First-principles data

We ran DFT (r2SCAN) on Sn→Al substitution (Sn in place of Al) at the Σ3 (112)[1-10] symmetric tilt GB in CsCl-structure RhAl (Al substitutional site, 1.3 Å off the boundary plane, 1 solute/0.87 nm²) (remark: not checked against measurements) and found that its ΔE_seg from a substitutional site in bulk RhAl (negative = attractive) is -0.64 eV.